DFT results

[LDA] HfSSe (space group C2/m) (remark: doubtful: the gap is so narrow that the bands may be inverted): electron effective mass = 0.40 electron masses
[PBEsol] In2GaAlN4 (space group P3m1), +1.6% (0001) biaxial strain: electron effective mass = 0.09 electron masses
[PBE+D3] Ge3Si3N8 (space group Pm), +2% (010) biaxial strain: electron effective mass = 0.40 electron masses
[LDA] In3GaSe3S, 2D sheet, +1.2% in-plane biaxial strain: electron effective mass = 0.17 electron masses